First-principles data

Q: What does r2SCAN on HSE06 geometries give for interstitial Ru in diamond cubic Si (Fd-3m) (charge 0, spin 1, about Td symmetry, nucleus: Ru with 10 Si at 2.43 to 2.74 Å, part of the defect and with the most spin) (remark: not checked against measurements)?
A: The quadrupole coupling eQVzz/h of ¹⁰¹Ru is 0.00 MHz.